With HSE06+D3, we obtain for Li2TeIBr5 [Cm] (-2% uniaxial strain along [100]) a longest distance from I to its first shell of neighbours of 3.040 Å and a mean transverse strain of 0.468 %.